Crystal & Symmetry & Method & Remark & Effective mass of electrons [m0] \\
\hline
In1 O4 V1 & No. 88 & DFT-PBEsol & - & 1.11 \\
Mo1 O6 Y2 & No. 68 & DFT (r2SCAN) & doubtful & 2.59 \\